DFT results

* AlLiC (space group F-43m): r²SCAN (remark: doubtful: two programs disagree under PBEsol) formation energy -0.26 eV per atom